With r2SCAN, we obtain for a neutral Al interstitial in ScZr9Al2 (space group P4/mmm) (24-atom cell) a mean density of states in a window of roughly ±0.4 eV centred on E$_{F}$ of 0.940 states/eV per atom.
With WC, we obtain for neutral O in an interstitial position (O$_{\mathrm{i}}$) in La$_{2}$Ru$_{3}$Co (space group R$\bar{3}$m, rhombohedral) (supercell of 24 atoms) a mean density of states in a window of roughly ±0.4 eV centred on E$_{F}$ of 1.221 states/eV per atom, a spin polarization near the Fermi level of -12.77 %, a M$_{tot}$ per cell of 1.602 Bohr magnetons and a largest local magnetic moment (spin contribution) of 0.636 Bohr magnetons.
With rigid-ion Morse (force field), we obtain for Al$_{2}$Si$_{2}$O$_{7}$ (space group P2$_{1}$/c, monoclinic) an incompressibility of 152 GPa.
Calculations on a neutral Ag-site vacancy (V$_{\mathrm{Ag}}$) in CaPd$_{2}$Ag$_{4}$ (space group I4/mmm, tetragonal) (28-atom host supercell, chemical potentials taken from the elemental phases) with r2SCAN yield an E$_{f}$ of 0.6 eV.
With r2SCAN, we obtain for Y$_{6}$Co$_{3}$PdAu$_{2}$C$_{3}$ (space group C2/m, monoclinic) a mean density of states in a window of roughly ±0.4 eV centred on E$_{F}$ of 0.446 states/eV per atom and an energy of mixing ΔE$_{mix}$ (reference states: Y$_{2}$CoPdC and Y$_{2}$CoAuC, both in space group P4/mmm) of -0.115 meV per atom.
Calculations on Bi substituting for Se (next to 3 Zr) in ZrPtSe2Te2 (space group P3m1) (1 in 8) with rVV10 yield a ΔE$_{sub}$ of 2.0 eV.
Calculations on La substituting for Ba in Ba2MgZn3Si4 (space group P-4m2) (1 in 8) with HSE06 yield a mean density of states in a window of roughly ±0.4 eV centred on E$_{F}$ of 0.178 states/eV per atom.
Calculations on Hf incorporated on the Zr sublattice (Hf$_{\mathrm{Zr}}$) (site 3 of 3) in Zr$_{3}$TaWC$_{5}$ (space group R3m, rhombohedral) (1 out of 12) with mBEEF yield a mean density of states in a window of roughly ±0.4 eV centred on E$_{F}$ of 0.213 states/eV per atom.